First-principles data

Compound & Space group & System & Theory & Largest persistent d-electron local moment in the paramagnet [μB] & Maximum instantaneous local moment of a d shell [μB] & QP mass enhancement \\
\hline
Pd$_{3}$Rh$_{2}$ & R$\bar{3}$m, #166 & uniaxially strained by -0.8% along [1$\bar{1}$00] & PBEsol+DMFT & 0.203 & 1.352 & 1.232 \\
AlFe & Pm$\bar{3}$m, #221 & - & PBEsol+DMFT & 0.574 & 1.724 & 1.698 \\